Calculated properties

Task: estimate the HSE06 result for a sheet of InGaS$_{2}$ [P3m1, No. 156] (2 ML) (remark: doubtful).
Answer: VBM depth below vacuum 6.8 eV

Task: estimate the SCAN result for HfGeO$_{4}$(1 0 0) [Cmmm, No. 65] (thickness t = 12.9 Å).
Answer: VBM depth below vacuum 8.3 eV

Task: estimate the HSE06 result for Ga$_{3}$AsSb$_{2}$(1 0 0) [Imm2, No. 44] (thickness t = 6.4 Å).
Answer: VBM depth below vacuum 5.1 eV

In experiments on BaS (cubic, Fm-3m), the ionisation energy is 4.9 eV (298 K, photoelectric threshold).
Q: What does BLYP+D3(BJ) give for the (110) surface of rock-salt BaS [Fm-3m] (11.4 Å film)?
A: The VBM depth below vacuum is 3.0 eV.

Q: What does PBEsol+U give for HfTiO$_{4}$(1 0 0) [I-4m2, No. 119] (thickness t = 7.8 Å)?
A: The VBM depth below vacuum is 6.7 eV.

Task: estimate the HSE06@PBE result for θ-Al$_{2}$O$_{3}$(1 0 0) (thickness t = 17.2 Å).
Answer: VBM depth below vacuum 8.2 eV

Task: estimate the PBE+D3(BJ) result for HgZnSe$_{2}$(11-20) [P3m1, No. 156] (thickness t = 6.3 Å).
Answer: VBM depth below vacuum 5.7 eV

Q: What does LDA give for In$_{2}$GaAl$_{2}$As$_{5}$(11-20) [R3m, No. 160] (thickness t = 6.3 Å)?
A: The VBM depth below vacuum is 5.2 eV.

Task: estimate the PBE result for matlockite PbFCl(1 0 0) [P4/nmm, No. 129] (thickness t = 8.0 Å).
Answer: VBM depth below vacuum 6.9 eV

Q: What does LDA give for a sheet of Zn$_{2}$PI [R3m, No. 160] (2 ML) (remark: doubtful)?
A: The VBM depth below vacuum is 4.7 eV.

In experiments on InSb (F-43m), the ionisation energy is 4.9 eV.
Q: What does HSE06+D3(BJ) give for wurtzite InSb(10-10) (thickness t = 8.0 Å)?
A: The VBM depth below vacuum is 4.9 eV.

Q: What does LDA give for a sheet of Cu$_{2}$WS$_{2}$Se$_{2}$ [Fmm2, No. 42] (2 ML) (remark: doubtful)?
A: The VBM depth below vacuum is 5.8 eV.